Relaxed structures from a DFT study of these cases:
- a Si vacancy with added H near the interface of Si3N4 on Si(001)
- a Si vacancy near the interface of Si3N4 on Si(001)

They can include metastable forms and reference structures, such as a clean host or a free molecule. Learned potentials proposed many of the starting structures, and made any amorphous part.

A periodic cell (H19N72Si162, charge +1), relaxed in r2SCAN:
253
Lattice="11.5491 0 0 0 11.5491 0 0.5542 0.4135 28.1478" pbc="T T T"
N 6.846 3.516 0.023
Si 6.555 8.936 0.042
N 11.388 5.007 0.072
N 6.551 10.625 0.118
H 0.096 5.973 0.243
N 4.026 3.925 0.458
N 4.157 0.208 0.569
Si 9.71 0.438 0.796
Si 9.917 4.544 0.977
Si 9.706 8.442 0.976
Si 2.47 3.454 1.142
Si 5.629 3.794 1.211
Si 2.553 11.515 1.247
Si 2.813 7.73 1.334
Si 5.648 11.41 1.41
Si 5.208 7.833 1.554
Si 9.966 2.362 2.215
Si 2.123 5.668 2.345
Si 9.765 6.378 2.377
Si 5.882 5.807 2.509
Si 9.627 10.194 2.48
Si 5.99 1.92 2.578
Si 2.167 9.641 2.59
Si 2.271 1.81 2.711
Si 5.721 9.681 2.934
Si 8.036 2.177 3.726
Si 0.185 6.07 3.702
Si 0.203 2.164 3.789
Si 7.871 6.06 3.775
Si 0.098 9.899 3.769
Si 3.966 5.787 3.892
Si 7.827 9.862 3.959
Si 4.15 1.954 4.062
Si 3.847 9.753 4.228
Si 0.192 4.129 5.114
Si 7.936 4.097 5.125
Si 0.171 7.944 5.144
Si 0.17 0.244 5.193
Si 7.9 0.29 5.227
Si 7.859 7.901 5.246
Si 4.06 3.953 5.315
Si 3.958 7.719 5.324
Si 4.012 0.145 5.497
Si 9.839 4.089 6.523
Si 9.818 0.211 6.601
Si 2.073 4.066 6.572
Si 6.036 4.073 6.579
Si 2.028 7.878 6.616
Si 5.939 7.872 6.606
Si 9.817 7.888 6.559
Si 2.019 0.235 6.687
Si 6.021 0.223 6.685
Si 9.829 2.183 7.92
Si 9.833 5.982 7.948
Si 2.052 2.186 7.988
Si 5.994 2.183 7.986
Si 2.071 5.972 7.97
Si 5.992 5.983 7.985
Si 2.077 9.804 7.974
Si 5.983 9.796 7.974
Si 9.822 9.805 7.95
Si 4.024 2.2 9.294
Si 7.929 2.195 9.321
Si 4.025 6.013 9.303
Si 7.921 6.012 9.341
Si 4.03 9.823 9.304
Si 7.9 9.792 9.332
Si 11.703 2.194 9.353
Si 11.729 5.984 9.353
Si 11.731 9.795 9.356
Si 4.031 0.234 10.593
Si 7.924 0.226 10.606
Si 11.736 0.225 10.634
Si 4.012 4.115 10.682
Si 7.899 4.109 10.72
Si 11.733 4.106 10.745
Si 4.037 7.913 10.713
Si 7.94 7.909 10.763
Si 11.756 7.88 10.759
Si 5.969 0.253 11.911
Si 9.825 0.187 11.986
Si 2.126 0.268 11.965
Si 5.927 4.122 12.044
Si 2.129 4.143 12.099
Si 9.812 4.153 12.087
Si 2.139 7.913 12.144
Si 5.966 7.858 12.083
Si 9.862 7.936 12.166
Si 6.113 9.895 13.25
Si 5.906 2.139 13.307
Si 9.804 2.134 13.254
Si 2.134 2.167 13.356
Si 2.116 9.948 13.365
Si 5.902 5.953 13.547
Si 9.969 9.921 13.488
Si 2.157 6.001 13.595
Si 9.805 6.023 13.559
Si 7.868 2.059 14.538
Si 4.149 9.958 14.511
Si 11.7 2.199 14.594
Si 7.96 9.778 14.703
Si 4.017 2.246 14.793
Si 7.827 5.899 14.902
Si 11.749 6.13 14.924
Si 0.352 10.098 14.944
Si 4.054 5.969 15.095
Si 4.352 0.245 15.896
Si 7.956 11.761 15.935
Si 11.632 4.036 16.004
Si 4.145 8.225 15.999
Si 7.846 3.794 16.064
Si 7.81 7.893 16.156
Si 0.359 8.121 16.245
Si 11.869 0.652 16.334
Si 4.013 3.874 16.549
H 9.59 9.834 17.189
Si 9.777 3.245 17.258
Si 9.791 8.341 17.281
Si 9.737 0.791 17.389
N 1.469 1.571 17.417
Si 1.766 3.351 17.444
Si 2.404 8.742 17.439
Si 6.114 11.688 17.43
Si 5.94 8.523 17.478
Si 6.175 3.232 17.64
H 2.076 0.936 17.94
N 6.145 10.128 18.191
N 2.126 10.203 18.257
N 6.304 1.55 18.458
N 2.796 7.375 18.5
H 11.607 7.101 18.804
N 5.665 7.373 18.753
N 9.784 4.014 18.869
N 1.348 4.279 18.946
H 6.438 6.735 18.92
H 6.877 10.065 18.916
N 6.661 4.311 18.959
N 4.035 5.055 19.403
Si 4.18 6.798 19.387
Si 1.364 7.292 19.464
N 11.069 9.916 19.487
Si 9.796 11.092 19.483
Si 9.811 8.652 19.59
Si 8.227 4.047 19.694
Si 11.313 4.126 19.734
Si 1.237 10.101 19.686
N 8.629 9.935 20.039
Si 6.418 1.663 20.225
Si 5.371 4.269 20.184
Si 2.485 4.823 20.2
N 1.558 8.673 20.52
N 7.825 2.596 20.644
N 11.879 2.727 20.648
N 10.242 0.618 20.727
N 5.101 2.67 20.697
N 1.735 6.26 20.728
Si 11.837 1.091 20.757
H 3.974 10.224 20.847
H 9.618 1.419 20.875
N 1.454 11.446 20.919
N 9.304 7.704 20.974
H 6.088 8.625 21.029
N 8.393 5.027 21.107
N 10.973 5.003 21.235
N 4.124 7.127 21.166
N 5.989 0.518 21.492
Si 2.528 7.667 21.487
H 6.488 5.78 21.605
Si 8.314 9.136 21.581
N 5.768 5.07 21.663
Si 9.617 6.111 21.684
N 6.589 9.152 21.744
N 3.067 4.322 21.779
N 3.972 10.362 21.86
Si 8.254 3.588 22.032
Si 4.879 1.75 22.149
Si 11.214 3.489 22.065
Si 4.259 5.669 22.196
Si 5.689 10.526 22.284
Si 2.658 11.416 22.278
N 3.161 1.522 22.352
N 9.751 2.811 22.436
H 11.581 8.654 22.397
Si 2.505 3.063 22.821
H 11.075 11.172 22.863
N 11.291 7.914 23.026
N 2.389 8.029 23.084
N 0.808 2.96 23.187
N 8.958 9.501 23.2
N 9.292 6.368 23.419
N 7.936 3.778 23.744
N 8.212 0.91 23.847
N 5.428 1.993 23.804
Si 9.811 8.049 23.822
N 2.103 10.786 23.831
N 10.899 11.435 23.827
Si 9.067 2.393 23.938
N 4.204 5.907 23.9
Si 1.087 7.378 23.913
N 6.038 10.784 23.991
N 1.341 5.732 24.064
H 4.444 7.883 24.219
Si 9.214 11.04 24.169
Si 2.659 9.177 24.309
Si 6.575 0.841 24.436
N 3.07 3.488 24.358
H 0.588 5.233 24.534
Si 8.377 5.299 24.492
Si 2.814 5.164 24.731
N 4.296 8.779 24.675
Si 11.972 2.695 24.833
Si 0.806 11.488 24.802
N 7.032 6.281 24.881
Si 5.484 5.612 25.006
N 10.265 2.458 25.084
Si 4.458 2.762 25.061
N 1.389 8.374 25.311
Si 5.545 9.733 25.283
N 1.288 1.446 25.531
N 10.091 8.37 25.544
N 5.225 4.11 25.778
N 8.798 10.806 25.846
N 11.94 4.044 25.883
N 9.111 4.851 26.014
N 6.57 0.977 26.177
N 11.918 10.663 26.174
N 3.917 1.701 26.308
Si 10.301 3.685 26.255
N 6.972 8.815 26.279
Si 11.664 8.989 26.271
Si 6.753 7.052 26.441
Si 8.813 9.195 26.351
N 2.8 5.306 26.467
N 4.735 10.549 26.513
N 5.177 6.493 26.555
Si 2.302 1.689 26.945
Si 5.031 0.603 26.996
H 4.026 10.01 26.994
Si 7.999 11.914 27.024
Si 1.405 4.546 27.147
Si 4.428 5.037 27.059
H 10.274 3.238 27.644
Si 8.576 5.063 27.683
N 7.781 6.561 27.681
Si 12.006 11.035 27.848
N 9.041 1.304 27.884
N 2.049 3.16 27.933
N 11.601 9.2 28.04
N 2.038 11.863 28.008
H 7.733 2.961 28.119
H 8.366 7.294 28.073
H 2.987 8.334 28.052
N 8.836 8.98 28.061

A periodic cell (H19N72Si162, charge +1), relaxed in r2SCAN:
253
Lattice="11.5491 0 0 0 11.5491 0 0.5542 0.4135 28.1478" pbc="T T T"
N 6.851 3.519 0.03
Si 6.561 8.939 0.037
N 11.396 5.008 0.074
N 6.559 10.628 0.122
H 0.088 5.98 0.228
N 4.03 3.929 0.46
N 4.157 0.215 0.57
Si 9.713 0.45 0.786
Si 9.924 4.542 0.973
Si 9.719 8.46 0.961
Si 2.47 3.452 1.135
Si 5.631 3.794 1.213
Si 2.547 11.515 1.232
Si 2.813 7.721 1.335
Si 5.646 11.409 1.409
Si 5.21 7.83 1.549
Si 9.964 2.362 2.217
Si 2.123 5.661 2.351
Si 9.77 6.38 2.372
Si 5.881 5.805 2.515
Si 9.63 10.198 2.478
Si 5.987 1.917 2.581
Si 2.164 9.636 2.582
Si 2.265 1.806 2.705
Si 5.717 9.675 2.933
Si 8.031 2.17 3.731
Si 0.181 6.059 3.706
Si 0.2 2.154 3.789
Si 7.873 6.053 3.778
Si 0.096 9.886 3.769
Si 3.965 5.777 3.901
Si 7.826 9.851 3.957
Si 4.143 1.942 4.062
Si 3.842 9.739 4.228
Si 0.182 4.115 5.119
Si 7.928 4.087 5.133
Si 0.164 0.23 5.192
Si 7.893 0.276 5.229
Si 0.163 7.931 5.152
Si 4.05 3.939 5.323
Si 3.952 7.706 5.338
Si 7.852 7.89 5.255
Si 4.003 0.13 5.498
Si 9.831 4.07 6.532
Si 9.812 0.194 6.601
Si 2.06 4.046 6.579
Si 6.024 4.052 6.593
Si 2.016 7.861 6.627
Si 5.935 7.85 6.628
Si 9.808 7.871 6.572
Si 2.008 0.215 6.69
Si 6.011 0.201 6.689
Si 9.819 2.158 7.927
Si 2.036 2.163 7.994
Si 5.98 2.154 7.999
Si 2.05 5.95 7.981
Si 5.978 5.953 8.013
Si 9.819 5.959 7.961
Si 2.061 9.788 7.983
Si 5.973 9.782 7.992
Si 9.812 9.792 7.96
Si 4.003 2.166 9.305
Si 7.919 2.157 9.33
Si 3.995 5.984 9.321
Si 4.011 9.803 9.315
Si 11.689 2.162 9.367
Si 7.915 5.968 9.368
Si 11.711 5.957 9.374
Si 7.894 9.78 9.351
Si 11.716 9.778 9.372
Si 4.004 0.205 10.617
Si 7.922 0.209 10.647
Si 11.721 0.2 10.665
Si 7.904 4.047 10.748
Si 3.983 4.076 10.693
Si 3.997 7.893 10.723
Si 11.715 4.069 10.763
Si 7.918 7.884 10.762
Si 11.729 7.861 10.773
Si 5.946 0.233 11.928
Si 2.104 0.227 12.009
Si 5.908 4.081 12.033
Si 9.825 11.707 12.043
Si 2.102 4.088 12.125
Si 9.818 4.064 12.142
Si 5.936 7.848 12.067
Si 2.1 7.907 12.171
Si 9.828 7.905 12.174
Si 5.88 2.123 13.319
Si 6.054 9.868 13.255
Si 2.117 2.118 13.415
Si 9.871 2.062 13.389
Si 2.046 9.926 13.441
Si 5.906 5.93 13.499
Si 9.762 5.975 13.543
Si 9.924 9.872 13.523
Si 2.127 5.966 13.583
Si 7.842 2.038 14.542
Si 4.105 9.963 14.539
Si 7.895 9.739 14.702
Si 11.788 2.023 14.812
Si 3.996 2.191 14.842
Si 7.795 5.88 14.898
Si 11.703 6.063 14.888
Si 4.065 5.975 15.02
Si 11.806 10.014 15.043
Si 7.814 11.729 15.908
Si 11.57 3.98 16.019
Si 4.168 8.182 15.963
Si 4.209 11.743 16.021
Si 7.821 3.782 16.058
Si 7.792 7.865 16.161
Si 11.861 7.997 16.257
Si 4.086 3.935 16.503
Si 11.67 0.455 16.644
H 9.573 9.777 17.136
Si 9.72 3.215 17.294
Si 9.763 8.292 17.311
Si 9.498 0.756 17.419
Si 1.84 4.032 17.426
Si 2.401 8.607 17.367
Si 5.933 8.508 17.478
Si 6.029 11.678 17.463
Si 6.178 3.234 17.666
N 2.158 10.097 18.102
H 1.883 0.8 18.157
N 0.904 1.092 18.203
N 6.135 10.111 18.206
N 6.272 1.556 18.462
N 2.778 7.31 18.499
N 5.66 7.347 18.734
N 9.755 4.068 18.852
H 6.431 6.709 18.903
H 11.591 7.169 18.894
H 6.86 10.055 18.936
N 6.635 4.333 18.965
N 1.319 4.564 18.952
N 4.008 5.061 19.439
Si 4.182 6.797 19.394
N 11.112 9.899 19.401
Si 1.371 7.344 19.517
Si 9.838 11.099 19.479
Si 9.845 8.666 19.613
Si 1.309 10.145 19.583
Si 8.206 4.08 19.697
Si 11.285 4.221 19.722
Si 0.528 1.202 19.993
N 8.695 9.968 20.104
Si 6.42 1.675 20.237
Si 5.353 4.276 20.212
Si 2.47 4.921 20.295
N 10.489 0.724 20.473
N 0.416 2.827 20.515
N 1.651 8.76 20.485
N 7.821 2.618 20.618
N 5.101 2.678 20.706
N 1.61 11.542 20.67
H 9.885 1.485 20.77
N 1.734 6.355 20.82
H 4.016 10.242 20.817
N 9.316 7.708 20.986
N 8.396 5.036 21.115
H 6.088 8.602 21.071
N 10.969 5.009 21.245
N 4.156 7.16 21.164
N 6 0.531 21.498
Si 2.583 7.766 21.494
H 6.522 5.762 21.62
Si 8.329 9.141 21.605
N 5.769 5.088 21.675
Si 9.628 6.115 21.697
N 6.601 9.167 21.747
N 3.079 4.363 21.812
N 3.976 10.378 21.83
Si 11.254 3.413 21.98
Si 8.299 3.571 22.011
Si 2.623 11.454 22.148
Si 4.881 1.756 22.157
Si 4.279 5.712 22.216
N 3.17 1.545 22.34
Si 5.687 10.536 22.283
N 9.781 2.751 22.376
H 11.584 8.749 22.47
Si 2.514 3.072 22.821
H 11.003 11.522 22.782
N 11.307 7.946 23.026
N 2.414 8.076 23.088
N 0.825 2.983 23.156
N 8.957 9.496 23.224
N 9.316 6.376 23.429
N 7.995 3.775 23.717
N 2.077 10.825 23.747
N 8.219 0.914 23.845
N 5.438 2.01 23.806
Si 9.828 8.054 23.83
N 10.88 11.494 23.795
Si 9.109 2.378 23.903
N 4.215 5.939 23.916
Si 1.113 7.414 23.904
N 6.042 10.801 23.991
N 1.363 5.771 24.061
H 4.416 7.904 24.25
Si 9.222 11.047 24.167
Si 2.661 9.247 24.288
Si 6.585 0.856 24.435
N 3.078 3.507 24.359
H 0.592 5.262 24.484
Si 8.399 5.295 24.486
Si 2.821 5.185 24.733
N 4.292 8.817 24.677
Si 0.798 11.521 24.745
Si 11.993 2.723 24.802
N 7.05 6.275 24.881
Si 5.498 5.622 25.012
N 10.29 2.485 25.059
Si 4.464 2.776 25.059
N 1.406 8.42 25.3
Si 5.552 9.751 25.281
N 1.3 1.467 25.505
N 10.103 8.378 25.55
N 5.234 4.12 25.78
N 8.811 10.816 25.848
N 11.958 4.066 25.864
N 9.119 4.85 26.017
N 11.905 10.698 26.129
N 6.577 0.987 26.178
Si 10.323 3.696 26.239
Si 11.671 9.021 26.247
N 3.925 1.712 26.305
N 6.983 8.821 26.277
Si 8.823 9.205 26.349
Si 6.773 7.056 26.439
N 2.811 5.323 26.472
N 4.751 10.56 26.522
N 5.195 6.502 26.561
Si 2.304 1.7 26.923
Si 5.037 0.617 26.994
H 4.025 10.026 26.981
Si 8.004 11.922 27.022
Si 1.413 4.556 27.138
Si 4.438 5.048 27.061
H 10.311 3.241 27.628
Si 8.583 5.061 27.681
N 7.796 6.565 27.684
Si 12.001 11.063 27.809
N 9.036 1.32 27.887
N 2.053 3.167 27.924
N 11.605 9.237 28.017
N 2.038 11.872 27.988
H 7.739 2.963 28.122
H 8.387 7.294 28.072
H 2.983 8.317 28.053
N 8.843 8.988 28.06

A periodic cell (H19N72Si162, charge +1), relaxed in r2SCAN:
253
Lattice="11.5491 0 0 0 11.5491 0 0.5542 0.4135 28.1478" pbc="T T T"
N 6.854 3.523 0.025
Si 6.576 8.939 0.039
N 11.398 5.017 0.067
N 6.569 10.628 0.123
H 0.085 5.989 0.228
N 4.033 3.948 0.452
N 4.162 0.212 0.565
Si 9.722 0.451 0.79
Si 9.929 4.54 0.972
Si 9.739 8.46 0.951
Si 2.474 3.468 1.132
Si 5.634 3.799 1.212
Si 2.55 11.521 1.231
Si 2.816 7.721 1.34
Si 5.65 11.406 1.411
Si 5.217 7.827 1.548
Si 9.965 2.359 2.224
Si 2.122 5.663 2.361
Si 9.773 6.375 2.374
Si 5.882 5.802 2.524
Si 9.638 10.189 2.48
Si 5.983 1.916 2.582
Si 2.163 9.637 2.584
Si 2.265 1.813 2.701
Si 5.717 9.67 2.937
Si 8.027 2.161 3.739
Si 0.176 6.047 3.721
Si 0.198 2.144 3.8
Si 7.874 6.044 3.788
Si 0.094 9.869 3.784
Si 3.963 5.768 3.911
Si 7.828 9.835 3.962
Si 4.138 1.935 4.068
Si 3.84 9.726 4.233
Si 0.171 4.102 5.138
Si 7.921 4.076 5.148
Si 0.156 0.215 5.204
Si 7.885 0.261 5.236
Si 0.148 7.912 5.176
Si 4.041 3.928 5.335
Si 7.842 7.877 5.271
Si 3.939 7.695 5.352
Si 3.993 0.119 5.503
Si 9.8 0.172 6.616
Si 2.05 4.027 6.598
Si 6.012 4.034 6.61
Si 9.816 4.052 6.558
Si 2.005 7.836 6.649
Si 5.921 7.83 6.646
Si 9.789 7.844 6.604
Si 2 0.194 6.702
Si 6 0.182 6.698
Si 9.801 2.133 7.948
Si 2.023 2.139 8.01
Si 5.964 2.133 8.013
Si 2.031 5.924 8.011
Si 5.954 5.932 8.036
Si 9.786 5.93 8.008
Si 2.044 9.767 8.001
Si 5.952 9.764 8.008
Si 9.787 9.772 7.985
Si 3.987 2.134 9.324
Si 3.992 9.78 9.336
Si 7.899 2.126 9.352
Si 11.675 2.129 9.385
Si 7.868 5.934 9.423
Si 11.691 5.92 9.41
Si 3.976 5.952 9.356
Si 11.696 9.75 9.389
Si 7.864 9.759 9.38
Si 3.983 0.178 10.647
Si 7.877 0.188 10.681
Si 11.701 0.168 10.686
Si 3.962 4.034 10.725
Si 3.977 7.87 10.749
Si 7.845 3.994 10.799
Si 11.694 4.021 10.8
Si 11.704 7.834 10.798
Si 7.867 7.867 10.804
Si 2.079 0.188 12.035
Si 5.909 0.205 11.983
Si 5.848 3.965 12.117
Si 5.89 7.842 12.131
Si 9.796 11.69 12.05
Si 2.09 4.021 12.165
Si 9.781 4.034 12.163
Si 2.08 7.876 12.191
Si 9.796 7.888 12.192
Si 5.971 9.87 13.348
Si 9.776 2.037 13.408
Si 2.086 2.049 13.481
Si 5.714 2.01 13.482
Si 5.895 5.869 13.498
Si 2.044 9.89 13.471
Si 9.868 9.861 13.533
Si 2.125 5.921 13.587
Si 9.747 5.956 13.559
Si 7.753 1.985 14.578
Si 7.861 9.745 14.738
Si 4.044 9.956 14.677
Si 11.712 2.033 14.793
Si 7.78 5.843 14.906
Si 11.707 6.055 14.892
Si 4.069 5.836 15.008
Si 11.771 10.024 15.014
Si 3.798 1.855 15.107
Si 4.285 8.043 15.885
Si 11.56 3.979 16.033
Si 7.671 11.708 15.987
Si 7.786 3.75 16.067
Si 7.829 7.836 16.154
Si 0.338 8.022 16.233
Si 4.046 3.809 16.513
Si 11.561 0.472 16.59
Si 3.685 11.233 16.688
H 9.58 9.774 17.11
Si 2.517 8.537 17.216
Si 9.697 3.223 17.294
Si 9.8 8.295 17.289
Si 9.421 0.774 17.423
Si 1.845 4.14 17.417
Si 5.998 8.45 17.489
Si 5.893 11.592 17.537
Si 6.15 3.185 17.683
N 2.522 10.225 17.832
H 1.834 1.123 18.03
N 0.832 1.005 18.182
N 6.171 10.024 18.28
N 2.837 7.328 18.434
N 6.23 1.517 18.492
H 6.391 6.487 18.709
N 5.729 7.26 18.715
N 9.742 4.094 18.843
H 11.63 7.277 18.851
H 6.971 9.983 18.925
N 6.613 4.325 18.961
N 1.3 4.636 18.951
N 11.256 9.95 19.233
N 3.99 5.083 19.444
Si 4.228 6.8 19.371
Si 1.429 7.435 19.436
Si 1.459 10.3 19.403
Si 9.93 11.12 19.421
Si 9.971 8.672 19.579
Si 8.194 4.099 19.687
Si 11.274 4.248 19.701
Si 0.552 1.223 19.973
N 8.845 9.967 20.08
Si 6.421 1.692 20.243
Si 5.337 4.292 20.217
Si 2.444 5.01 20.299
N 1.841 8.898 20.28
N 10.564 0.677 20.507
N 0.417 2.848 20.475
N 7.827 2.635 20.607
N 1.74 11.622 20.568
N 5.108 2.702 20.728
H 9.951 1.417 20.846
N 1.739 6.488 20.779
H 4.083 10.293 20.797
N 9.396 7.72 20.954
H 6.181 8.687 20.971
N 8.408 5.055 21.105
N 4.187 7.208 21.129
N 10.993 5.025 21.235
Si 2.641 7.889 21.415
N 6.026 0.562 21.515
H 6.518 5.791 21.601
Si 8.412 9.161 21.569
N 5.761 5.12 21.668
Si 9.652 6.129 21.681
N 6.678 9.22 21.683
N 3.046 4.435 21.806
N 4.023 10.402 21.811
Si 11.269 3.423 21.956
Si 8.319 3.583 21.994
Si 2.676 11.494 22.12
Si 4.909 1.782 22.177
Si 4.278 5.767 22.202
N 3.196 1.584 22.342
Si 5.741 10.557 22.273
N 9.799 2.751 22.352
H 11.578 8.828 22.511
Si 2.531 3.113 22.806
H 11.014 11.546 22.773
N 11.32 7.979 23.001
N 2.411 8.162 23.009
N 0.842 3 23.132
N 8.991 9.512 23.207
N 9.338 6.392 23.415
N 8.021 3.79 23.699
N 2.099 10.871 23.709
N 8.24 0.929 23.845
N 5.459 2.025 23.822
Si 1.143 7.453 23.849
Si 9.847 8.066 23.823
N 10.899 11.513 23.787
Si 9.13 2.393 23.889
N 4.222 5.983 23.905
N 1.387 5.812 24.033
N 6.077 10.808 23.983
H 4.42 7.921 24.23
Si 2.68 9.292 24.249
Si 9.243 11.061 24.164
N 3.099 3.54 24.343
Si 6.608 0.868 24.44
H 0.606 5.319 24.458
Si 8.415 5.31 24.475
N 4.306 8.844 24.639
Si 2.834 5.217 24.724
Si 0.82 11.551 24.729
Si 12.015 2.752 24.784
N 7.065 6.29 24.869
N 10.314 2.51 25.038
Si 5.506 5.65 25
Si 4.475 2.798 25.061
N 1.433 8.454 25.252
Si 5.569 9.761 25.27
N 1.319 1.496 25.493
N 10.126 8.393 25.537
N 5.241 4.149 25.77
N 11.977 4.101 25.84
N 8.829 10.825 25.844
N 9.128 4.861 26.008
N 11.937 10.717 26.112
N 6.591 0.991 26.181
Si 10.344 3.718 26.224
Si 11.699 9.038 26.223
N 3.939 1.734 26.305
N 6.999 8.831 26.27
Si 8.842 9.213 26.344
Si 6.789 7.069 26.432
N 2.82 5.349 26.463
N 5.206 6.528 26.549
N 4.756 10.574 26.501
Si 2.315 1.72 26.92
Si 5.045 0.626 26.991
H 4.033 10.036 26.961
Si 8.016 11.926 27.027
Si 1.423 4.578 27.128
Si 4.447 5.074 27.055
H 10.34 3.245 27.608
Si 8.589 5.062 27.676
N 7.806 6.569 27.677
Si 12.014 11.075 27.797
N 9.048 1.325 27.888
N 2.06 3.187 27.913
N 11.618 9.248 27.994
N 2.047 11.889 27.98
H 7.744 2.967 28.123
H 8.4 7.295 28.067
H 2.985 8.309 28.057
N 8.859 8.989 28.052
